Calculated properties

Crystal & Case & Functional & Remark & Transition level above valence band of β-Ga2O3 (+2/+1) [eV] \\
\hline
single O vacancy in the near-interface region of an amorphous Al$_{2}$O$_{3}$/($\bar{2}$01)-oriented β-Ga$_{2}$O$_{3}$ structure & 0.8 Å into the β-Ga2O3 from interface 2, at a site bonded to 3 Ga & r2SCAN & one site in one model; a metastable level in HSE06; includes a wider rearrangement of the stack; the same calculation in HSE06 missed its lab check & 2.51 \\